Compound & Symmetry & Theory & Result \\
\hline
BiInTeO6 & P-31c & r²SCAN shifted to the HSE06 gap with spin–orbit coupling & long-wavelength limit of the optical refractive index n$_{∞}$ 2.16; optical dielectric constant 4.68; index of refraction at 589 nm 2.26; long-wavelength Δn 0.025; 589 nm birefringence 0.018; Abbe value 15 \\
CsTlTcF6 & P42nm & r2SCAN meta-GGA & Tc–F nearest-neighbor distance 1.94 Å; Tl–F nearest-neighbor distance 2.74 Å; Cs–F nearest-neighbor distance 2.83 Å \\
Ti$_{3}$CP & Cmcm & r2SCAN meta-GGA & heat of formation -1.15 eV per atom \\
copper magnesium zinc oxide (CuMg$_{30}$ZnO$_{32}$) & P4/mmm & r2SCAN meta-GGA & energy separation to the next valence band of the same spin 0.51 eV \\
barium platinum arsenide (BaPt$_{2}$As) & I-42d & r²SCAN+rVV10 & computed bandgap energy 0.00 eV \\
intermetallic Zr$_{6}$CoAl$_{2}$ & P-62m & r2SCAN meta-GGA & Zr–Co nearest-neighbor distance 2.58 Å; Zr–Al nearest-neighbor distance 2.94 Å \\
La8CoAg2 & C2/m & r2SCAN meta-GGA & highest spin moment in any atom-centred sphere 0.17 μB \\
Y$_{6}$Ge$_{3}$AsS$_{2}$ & C2/m & r2SCAN meta-GGA & interband part of Im ε(ω) at a photon energy of 3 eV 7.8; interband part of Im ε(ω) at a photon energy of 5 eV 7.6 \\
palladium zinc phosphide (Pd$_{8}$ZnP$_{2}$) & C2/m & r2SCAN meta-GGA & heat of formation -0.48 eV per atom \\
AgSbSe & Pnma & HSE06 hybrid DFT & computed minimum direct energy gap 0.63 eV; computed E$_{g}$^SOC 0.48 eV; computed min. direct gap (incl. SOC) 0.48 eV \\
hafnium zirconium phosphide (HfZrP$_{2}$) & P6$_{3}$mc & r2SCAN meta-GGA & absorption cross section per particle volume (C$_{abs}$/V) for a small sphere immersed in water, 400 to 700 nm 18 μm²/μm³; absorption cross section per particle volume (C$_{abs}$/V) for a small sphere immersed in water, 700 to 1350 nm 5.2 μm²/μm³ \\
sodium lithium cadmium iodide (Na$_{3}$Li$_{3}$CdI$_{8}$) & R-3m & r²SCAN+rVV10 & heat of formation -1.27 eV per atom \\
HfRh8Sb2 & Immm & r2SCAN meta-GGA & computed E$_{g}$^SOC 0.00 eV \\
Y2Ga8Al & P4/mmm & r2SCAN meta-GGA & cell volume per atom 19.3 Å3/atom \\
magnesium beryllium selenide (MgBeSe$_{2}$) & I-42d & r2SCAN meta-GGA & effective hole mass parallel to the ab plane 0.92 m₀; m$_{h}$* along c 0.82 m₀ \\
intermetallic TaVRhPt & Pmmm & r2SCAN meta-GGA & bulk elastic modulus 237 GPa \\